DFT results

formula; system; theory; remark; result
amorphous In-Ga oxide (In:Ga = 1:5); "O atom (bonded to 1 In and 2 Ga; 3.74 Å from the defect) at an O vacancy (charge +2; the missing O was bonded to 1 In and 2 Ga; nearest metals Ga at 2.1 Å, In at 2.3 Å, Ga at 3.1 Å, Ga at 3.5 Å and In at 3.6 Å)"; r²SCAN; "such values missed their lab check; a learned potential made the glass"; "oxygen-17 quadrupolar coupling C_Q 3.94 MHz; EFG asymmetry parameter η 0.44"
amorphous gallium-zinc oxide (1:1 Ga:Zn); O atom (bonded to 1 Ga and 3 Zn at 1.87 to 2.17 Å), non-defective cell, melt-quench realization 7; r²SCAN; "such values missed their lab check; a learned potential made the glass"; "oxygen-17 quadrupolar coupling C_Q -2.74 MHz; EFG asymmetry parameter η 0.70"
amorphous In-Ga-Zn oxide (In:Ga:Zn = 1:4:1); "O atom (bonded to 2 Ga and 1 Zn; to 2 Ga and 2 Zn without the defect; 2.75 Å from the defect) at an O vacancy holding two H (charge +2; as one H on metal and a hydroxyl; the missing O was bonded to 1 In, 1 Ga and 2 Zn; nearest metals Zn at 1.9 Å, Zn at 2.0 Å, Ga at 2.2 Å, In at 2.4 Å and Ga at 3.5 Å)"; LAK on r2SCAN geometries; "such values missed their lab check; a learned potential made the glass; the structure isn't a minimum in HSE06"; oxygen-17 quadrupolar coupling C_Q 4.45 MHz
amorphous indium-gallium oxide (2:1 In:Ga); "O atom (bonded to 2 In and 1 Ga; 3.82 Å from the defect) at an O vacancy holding two H (charge +2; as one H on metal and a hydroxyl; the missing O was bonded to 2 In and 2 Ga; nearest metals Ga at 1.8 Å, Ga at 1.9 Å, In at 2.7 Å, In at 3.2 Å and Ga at 3.5 Å)"; HSE06 on r2SCAN geometries; "such values missed their lab check; a learned potential made the glass; includes a lasting rearrangement of the glass"; oxygen-17 quadrupolar coupling C_Q 3.72 MHz
In-Ga-Zn oxide (amorphous, 5:1:3 metal atomic ratio); "O atom (bonded to 4 In; to 3 In without the defect; 3.98 Å from the defect) at an O vacancy holding one H (charge -1; as H on metal; the missing O was bonded to 3 In and 1 Zn; nearest metals In at 1.6 Å, In at 2.0 Å, Zn at 2.1 Å, In at 2.7 Å and In at 3.4 Å)"; r²SCAN; "such values missed their lab check; a learned potential made the glass; it may ionize in a larger cell; metals trap two of the electrons, and in HSE06 such forms are almost never as stable as charge +1"; "oxygen-17 quadrupolar coupling C_Q 3.45 MHz; EFG asymmetry parameter η 0.36"
amorphous indium-gallium oxide (1:2 In:Ga); O atom (bonded to 3 Ga at 1.87 to 1.98 Å), non-defective cell, melt-quench realization 6; r²SCAN; "such values missed their lab check; a learned potential made the glass"; "oxygen-17 quadrupolar coupling C_Q 5.10 MHz; EFG asymmetry parameter η 0.80"
In-Ga-Zn oxide (amorphous, 1:2:1 metal atomic ratio); "O atom (bonded to 3 In and 1 Ga; 3.16 Å from the defect) at interstitial H (charge +1; as a hydroxyl; nearest metals Zn at 2.3 Å, In at 2.4 Å, Ga at 2.6 Å, In at 2.6 Å and Ga at 2.8 Å)"; HSE06 on r2SCAN geometries; "such values missed their lab check; a learned potential made the glass"; oxygen-17 quadrupolar coupling C_Q -2.22 MHz
amorphous gallium-zinc oxide (2:1 Ga:Zn); O atom (bonded to 2 Ga and 1 Zn at 1.84 to 2.01 Å), non-defective cell, melt-quench realization 7; HSE06 on r2SCAN geometries; "such values missed their lab check; a learned potential made the glass"; oxygen-17 quadrupolar coupling C_Q 5.73 MHz
In-Ga-Zn oxide (amorphous, 3:2:1 metal atomic ratio); "O atom (bonded to 3 In and 1 Zn; 3.59 Å from the defect) at an O vacancy (charge +2; the missing O was bonded to 1 Ga and 3 Zn; nearest metals Zn at 2.4 Å, Zn at 2.5 Å, Zn at 2.6 Å, Ga at 2.7 Å and In at 3.1 Å)"; LAK on r2SCAN geometries; "such values missed their lab check; a learned potential made the glass"; oxygen-17 quadrupolar coupling C_Q 1.91 MHz
amorphous InGaZnO4 (cooled at 3 K/ps); "O atom (bonded to 2 In and 2 Ga; to 2 In and 1 Ga without the defect; 2.59 Å from the defect) at interstitial H (charge -1; as H on metal; nearest metals Ga at 1.8 Å, In at 1.9 Å, Ga at 2.6 Å, In at 2.8 Å and Zn at 3.5 Å)"; r²SCAN; "such values missed their lab check; a learned potential made the glass; usually not the lowest form at this charge; includes a lasting rearrangement of the glass"; "oxygen-17 quadrupolar coupling C_Q -2.44 MHz; EFG asymmetry parameter η 0.70"
amorphous In-Ga-Zn oxide (In:Ga:Zn = 4:1:1); O atom (bonded to 3 In and 1 Ga at 1.93 to 2.28 Å), defect-free, quenched sample 6; r²SCAN; "such values missed their lab check; a learned potential made the glass; the sign means little, as η is near 1"; "oxygen-17 quadrupolar coupling C_Q 2.24 MHz; EFG asymmetry parameter η 0.98"
amorphous indium-zinc oxide (1:3 In:Zn); "O atom (bonded to 3 In; 3.33 Å from the defect) at an O vacancy holding two H (charge 0; as two H on metals; the missing O was bonded to 3 In and 1 Zn; nearest metals In at 1.7 Å, Zn at 2.3 Å, In at 2.4 Å, In at 2.7 Å and In at 3.6 Å)"; LAK on r2SCAN geometries; "such values missed their lab check; a learned potential made the glass"; oxygen-17 quadrupolar coupling C_Q 4.38 MHz